Calculated properties

compound, case, method, remark, result
N dopant at the O site of amorphous In-Ga-O with cation ratio In:Ga = 1:5, mean value from 6 sites with 3 Ga surrounding the replaced O, HSE06, "a learned potential made the glass; not checked against measurements, and a related check on crystals missed; the sites that gave a value needn't be typical", "reaction energy of filling the O vacancy (negative if favourable) (from ½N2, charge +2 when empty and -1 when filled, Fermi level at the conduction band minimum) -1.15 eV"
"nitrogen incorporated in place of oxygen in an amorphous oxide of In, Ga and Zn in the atomic ratio 1:4:1", "at an O site with original Ga–O bond lengths of 1.85, 1.91 and 2.01 Å", HSE06, "a learned potential made the glass; not checked against measurements, and a related check on crystals missed; one site in one model; includes a lasting rearrangement of the glass", "reaction energy of filling the O vacancy (negative if favourable) (from ½N2, charge 0 when empty and -1 when filled, Fermi level at the conduction band minimum) -0.56 eV; reaction energy of filling the O vacancy (negative if favourable) (from ½N2, charge +2 when empty and -1 when filled, Fermi level at the conduction band minimum) -0.59 eV"
"chlorine incorporated in place of oxygen in an amorphous oxide of In, Ga and Zn in the atomic ratio 1:3:2", "fourfold-coordinated O site, originally 1.79 Å from Ga, 1.94 and 2.10 Å from two Zn, 2.41 Å from In", HISS, a learned potential made the glass; not checked against measurements; one site in one model; includes a lasting rearrangement of the glass, "reaction energy of filling the O vacancy (negative if favourable) (from ½Cl2, charge 0 when empty and +1 when filled, Fermi level at the conduction band minimum) -0.18 eV"
F dopant at the O site of amorphous Ga-Zn-O with cation ratio Ga:Zn = 2:1, O site originally coordinated by two Ga at 1.83 and 1.84 Å and one Zn at 2.02 Å, HSE06, a learned potential made the glass; not checked against measurements; one site in one model, "reaction energy of filling the O vacancy (negative if favourable) (from ½F2, charge 0 when empty and +1 when filled, Fermi level at the conduction band minimum) -3.89 eV; reaction energy of filling the O vacancy (negative if favourable) (from ½F2, charge +2 when empty and +1 when filled, Fermi level at the conduction band minimum) -5.35 eV"
"chlorine incorporated in place of oxygen in an amorphous oxide of In, Ga and Zn in the atomic ratio 4:2:3", "at an O site with original In–O bond lengths of 2.05, 2.10 and 2.11 Å", HISS, a learned potential made the glass; not checked against measurements; one site in one model; includes a lasting rearrangement of the glass, "reaction energy of filling the O vacancy (negative if favourable) (from ½Cl2, charge 0 when empty and +1 when filled, Fermi level at the conduction band minimum) -1.54 eV; reaction energy of filling the O vacancy (negative if favourable) (from ½Cl2, charge +2 when empty and +1 when filled, Fermi level at the conduction band minimum) -2.86 eV"
F on O's site in amorphous InGaZnO4 of low density (5.53 g/cm³), "at an O site originally bonded to Ga at 1.85 Å, Zn at 1.87 Å, Zn at 1.97 Å", HSE06, a learned potential made the glass; not checked against measurements; one site in one model; may include the glass's own relaxation, "reaction energy of filling the O vacancy (negative if favourable) (from ½F2, charge +2 when empty and +1 when filled, Fermi level at the conduction band minimum) -4.32 eV"
Cl on O's site in amorphous Ga-Zn oxide (Ga:Zn = 5:1), "at an O site originally bonded to Ga at 1.79 Å, Ga at 1.88 Å, Ga at 1.91 Å", DD-PBE0, a learned potential made the glass; not checked against measurements; one site in one model, "reaction energy of filling the O vacancy (negative if favourable) (from ½Cl2, charge 0 when empty and +1 when filled, Fermi level at the conduction band minimum) 0.75 eV"
Cl dopant at the O site of amorphous Ga-Zn-O with cation ratio Ga:Zn = 1:2, site mean, HSE06 (relaxed in HSE06), a learned potential made the glass; not checked against measurements, "reaction energy of filling the O vacancy (negative if favourable) (from ½Cl2, charge 0 when empty and +1 when filled, Fermi level at the conduction band minimum) -1.60 eV; reaction energy of filling the O vacancy (negative if favourable) (from ½Cl2, charge +2 when empty and +1 when filled, Fermi level at the conduction band minimum) -2.52 eV"